Calculated properties

Tl$_2$Ga$_2$SeTe$_3$ (Pma2) by PBEsol → relative energy vs. Fmm2 ordering 0.162 meV per atom
Ga$_2$Al$_2$SbPAs$_2$ (C2) by TPSS (remark: doubtful: it includes the strain energy of another functional's geometry) → relative energy vs. Fmm2 ordering 8.741 meV per atom
Ga$_2$Al$_2$Sb$_3$As (C2) by PBE+D3 (remark: doubtful: it includes the strain energy of another functional's geometry) → relative energy vs. Fmm2 ordering -0.950 meV per atom